Formula  Space group  System  Functional  Result
SrFeCO$_2$  P4/mmm  uniaxially strained by +1.5% along [001], zero transverse strain  r2SCAN+rVV10  average DOS within approximately ±0.2 eV of the Fermi level 0.225 states/eV per atom; spin polarization around the Fermi energy 14.20 %; largest on-site spin moment 2.965 μ_B
Li2Mn3GaO6  C2  -  PBE+U  a-axis length 5.396 Å; b-axis length 8.994 Å; lattice parameter c 10.08 Å; lattice angle β of the conventional cell 97.40 °
ordered Ba0.5Sr0.5HfO3  P4/mmm  -  PBEsol  cell volume per atom 14.0 Å^3/atom
GeSi2N4  P21/m  at 5 GPa  vdW-DF-C09  calculated VBM–CBM gap 3.79 eV